First-principles data

Within GGA-PBEsol, a neutral C interstitial in Li (space group Im-3m) (54-atom cell, from the pure elements) is found to have a formation enthalpy of 1.74 eV.

Within r2SCAN+D3(BJ), neutral Te_Se (next to 3 Mo) in TiMoSe₂Te₂ (space group P3m1, no. 156) (24-atom cell, from the pure elements) is found to have a formation enthalpy of 0.52 eV.

Within SevenNet-l3i5 (machine-learned potential), neutral Ga_Te in a sheet of GaInSeTe (36-atom cell, from the pure elements) is found to have a formation enthalpy of 1.38 eV.

Neutral Se_Mo in ordered W₀.₅Mo₀.₅Se₂ (space group P6̄m2, no. 187) (24-atom cell, from the pure elements) was studied in PET-OMat-S+D3(BJ) (machine-learned potential), where its formation enthalpy equals 4.55 eV.

A neutral Si-on-C antisite in SiC (space group I4/mmm) (under +2% of biaxial strain in the (001) plane, 32-atom cell, Si-rich) was studied in GGA-PBEsol (remark: doubtful), where its formation enthalpy equals 5.17 eV.

Within rev-vdW-DF2, a neutral Te vacancy (site 2 of 3) in WMoSeTe3 (space group P3m1) (24-atom cell, from the pure elements) is found to have a formation enthalpy of 2.63 eV.

Within GGA-PBE, neutral Vac_Ta in TaBaS₃ (space group P6₃/mmc, no. 194) (30-atom cell, from the pure elements) is found to have a formation enthalpy of 1.87 eV.

Neutral Vac_Os in rutile-type osmium dioxide (24-atom cell, O-rich) was studied in GGA-PBEsol, where its formation enthalpy equals -1.54 eV.

Neutral Vac_Zr (site 2 of 2) in ordered Hf₀.₂₅Zr₀.₇₅O₂ (space group Amm2, no. 38) (24-atom cell, from the pure elements) was studied in PET-OMat-S (machine-learned potential), where its formation enthalpy equals 16.13 eV.

A neutral O interstitial in Cu2Al3 (space group P-3m1) (30-atom cell, Cu-rich) was studied in GGA-PBE, where its formation enthalpy equals -2.49 eV.

Neutral Vac_C (next to 2 Ti and 4 Zr) in ordered Zr₀.₅Ti₀.₅C (space group P4/mmm, no. 123) (32-atom cell, from the pure elements) was studied in r²SCAN (remark: doubtful: it includes the strain energy of another functional's geometry), where its formation enthalpy equals 1.15 eV.

Within MACE-MPA-0 (machine-learned potential), a neutral Si-on-Ge antisite in GeSiO4 (space group Pc) (24-atom cell, from the pure elements) is found to have a formation enthalpy of -3.50 eV.

A neutral O vacancy (site 2 of 8) in MgZnO2 (space group Cm) (32-atom cell, from the pure elements) was studied in GGA-PBE, where its formation enthalpy equals 5.26 eV.

Within SevenNet-l3i5 (machine-learned potential), neutral Vac_N (site 4 of 7) in AlIn₂Sc₄N₇ (space group R3m, no. 160) (42-atom cell, from the pure elements) is found to have a formation enthalpy of 3.72 eV.

Within PET-OMat-S (machine-learned potential), a neutral Mg vacancy in Mg2Ga3AlO8 (space group Imm2) (28-atom cell, from the pure elements) is found to have a formation enthalpy of 8.43 eV.

Neutral Vac_Mg in ordered Mg₀.₅Zn₀.₅Te (space group Pmn2₁, no. 31) (32-atom cell, from the pure elements) was studied in GGA-PBE, where its formation enthalpy equals 3.56 eV.